Formula  Space group  Case  Functional  Remark  Result
4H-SiC  -  vacancy-arsenic pair (VC–AsSi), charge-state-specific ground-state geometry  r2SCAN  not checked against measurements  relaxation volume (charge +1, Fermi level at the valence band top) 1.8 Å³; relaxation volume (charge +1, Fermi level at the conduction band bottom) 2.2 Å³; slope of the formation energy with tensile biaxial strain in the (001) plane (charge +1, Fermi level at the valence band top) 103 meV/%; slope of the formation energy with tensile strain under uniaxial stress along [100] (charge +1, Fermi level at the valence band top) 41 meV/%
ferroelectric orthorhombic HfO2  -  tin interstitial (Sn_i), at the global minimum of its migration energy profile  PBEsol  depends on the cell's size; not checked against measurements  relaxation volume (charge +4, Fermi level at the valence band top) 27.7 Å³; relaxation volume (charge +4, Fermi level at the conduction band bottom) 35.0 Å³
tetragonal Re2Al  I4/mmm  aluminum interstitial (Al_i), Al–Re dumbbell centred on a Re lattice site, axis close to ⟨01-1⟩  r2SCAN  -  relaxation volume (96-site supercell) 20.4 Å³; Bader charge of the interstitial Al atom 1.99 e
wurtzite GaN  P63mc  Mg on Ga's site next to a vacancy of N, in its lowest form at each charge  DD-r2SCAN  not checked against measurements  relaxation volume (charge 0) 0.5 Å³; slope of the formation energy with tensile biaxial strain in the (001) plane (charge 0) -5 meV/%; slope of the formation energy with tensile strain under uniaxial stress along [100] (charge 0) -2 meV/%
zinc-blende GaP  F-43m  vacancy of P, in its lowest form at each charge  r2SCAN  not checked against measurements  relaxation volume (charge -1, Fermi level at the valence band top) -20.3 Å³; relaxation volume (charge -1, Fermi level at the conduction band bottom) -17.2 Å³; slope of the formation energy with tensile biaxial strain in the (001) plane (charge -1, Fermi level at the valence band top, minimum over orientations) 31 meV/%; slope of the formation energy with tensile biaxial strain in the (001) plane (charge -1, Fermi level at the valence band top, maximum over orientations) 320 meV/%; slope of the formation energy with tensile strain under uniaxial stress along [110] (charge -1, Fermi level at the valence band top, minimum over orientations) 15 meV/%; slope of the formation energy with tensile strain under uniaxial stress along [110] (charge -1, Fermi level at the valence band top, maximum over orientations) 157 meV/%
hcp Co  P6_3/mmc  substitutional platinum (PtCo)  PBEsol  the same calculation in RPBE missed its lab check  relaxation volume 5.8 Å³; slope of the formation energy with tensile biaxial strain in the (001) plane -135 meV/%; slope of the formation energy with tensile strain under uniaxial stress along [100] -40 meV/%
GaAs  F-43m  N on As's site at the antiphase boundary on (110), after sliding sideways from the ideal structure, charge 0  r2SCAN (VASP)  -  relaxation volume (far from the fault) -28.6 Å³
c-BN  -  hydrogen-hydrogen pair (H_i–H_i), charge-state-specific ground-state geometry  DD-r2SCAN  the pair may not be bound; not checked against measurements  relaxation volume (charge +2, Fermi level at the valence band top) 8.1 Å³; relaxation volume (charge +2, Fermi level at the conduction band bottom) 9.3 Å³; slope of the formation energy with tensile biaxial strain in the (001) plane (charge +2, Fermi level at the valence band top, minimum over orientations) -334 meV/%; slope of the formation energy with tensile biaxial strain in the (001) plane (charge +2, Fermi level at the valence band top, maximum over orientations) -304 meV/%; slope of the formation energy with tensile strain under uniaxial stress along [110] (charge +2, Fermi level at the valence band top, minimum over orientations) -239 meV/%; slope of the formation energy with tensile strain under uniaxial stress along [110] (charge +2, Fermi level at the valence band top, maximum over orientations) -69 meV/%
β-Si3N4  -  rhenium substitutional on silicon (ReSi), charge-state-specific ground-state geometry  r2SCAN  not checked against measurements  relaxation volume (charge 0) 8.0 Å³
α-quartz SiO2  P3221  As on Si's site, in its lowest form at each charge  DD-r2SCAN  not checked against measurements  relaxation volume (charge +1, Fermi level at the valence band top) -8.4 Å³; relaxation volume (charge +1, Fermi level at the conduction band bottom) 12.2 Å³; slope of the formation energy with tensile biaxial strain in the (001) plane (charge +1, Fermi level at the valence band top) 44 meV/%; slope of the formation energy with tensile strain under uniaxial stress along [100] (charge +1, Fermi level at the valence band top, minimum over orientations) 13 meV/%; slope of the formation energy with tensile strain under uniaxial stress along [100] (charge +1, Fermi level at the valence band top, maximum over orientations) 22 meV/%
fluorite CaF2  -  hydrogen-oxygen pair (H_i–O_F), charge-state-specific ground-state geometry  HSE06  the pair may not be bound; an unsure charge correction; not checked against measurements  relaxation volume (charge +2, Fermi level at the valence band top) 17.7 Å³; relaxation volume (charge +2, Fermi level at the conduction band bottom) 42.1 Å³
cubic W  Im-3m  substitutional aluminum (AlW)  r2SCAN  -  relaxation volume (216-site supercell) -1.5 Å³; distance from the defect atom to the nearest W atom 2.77 Å; Bader charge of the Al defect atom 1.60 e
C  Fd-3m  interstitial Sb, in the lowest form on its migration path  HSE06  a rival form or path lies close; the same calculation in r2SCAN missed its lab check  relaxation volume (charge 0) 27.9 Å³
hexagonal La2O3  P-3m1  Mg on La's site next to a vacancy of La, in the lowest form on its migration path  DD-r2SCAN  the pair may not be bound; a rival form or path lies close; not checked against measurements  relaxation volume (charge -4, Fermi level at the valence band top) 3.5 Å³; relaxation volume (charge -4, Fermi level at the conduction band bottom) 1.5 Å³
diamond cubic Si  -  zinc-arsenic pair (ZnSi–AsSi), charge-state-specific ground-state geometry  DD-r2SCAN  -  relaxation volume (charge -1, Fermi level at the valence band top) 3.3 Å³; relaxation volume (charge -1, Fermi level at the conduction band bottom) 6.0 Å³; slope of the formation energy with tensile biaxial strain in the (001) plane (charge -1, Fermi level at the valence band top) -26 meV/%; slope of the formation energy with tensile strain under uniaxial stress along [110] (charge -1, Fermi level at the valence band top, minimum over orientations) -13 meV/%; slope of the formation energy with tensile strain under uniaxial stress along [110] (charge -1, Fermi level at the valence band top, maximum over orientations) -11 meV/%
trigonal Ni2Al3  P-3m1  bound C–vacancy pair, with the vacancy on the Ni site,, C adjacent to 4 Al  r2SCAN  rough, from a coarse k-mesh  relaxation volume -2.6 Å³